Calculated properties

* K2MgZn2Se4 (potassium magnesium zinc selenide) (No. 12): r2SCAN+rVV10 C46 3.2 GPa
* Sr2Al3Sn intermetallic (No. 166): r²SCAN absolute value of eQV_zz/h at the aluminum nucleus 5.93 MHz, position of the highest-frequency peak in the aluminum NQR spectrum 1.61 MHz, V_zz at the Sn nucleus 15.3 ×10²¹ V/m², quadrupole asymmetry parameter for tin 0.00
* Zr5Pb3Sb (zirconium lead antimonide) (No. 193): r²SCAN average atomic basin volume of zirconium from Bader analysis 17.8 Å³, average atomic basin volume of lead from Bader analysis 30.9 Å³, average atomic basin volume of antimony from Bader analysis 26.6 Å³
* Ba3Bi2 intermetallic (No. 122): r2SCAN+rVV10 C11 49.2 GPa, C12 9.7 GPa, C13 11.5 GPa, C33 50.3 GPa, C44 12.8 GPa, C66 11.4 GPa
* YHfPt4Ga2 (P-6m2): r²SCAN interband ε_2 averaged over 800–2500 nm 31
* KBaAg2Te4 (I4mm): r2SCAN+rVV10 interband contribution to ε_2 at 3 eV 3.2, interband contribution to ε_2 at 5 eV 8.1
* LiEuLuSe3 (C2/m): r²SCAN computed VBM–CBM gap 0.00 eV
* WNi6Cu intermetallic (No. 123): r²SCAN interband ε_2 averaged over 800–2500 nm 66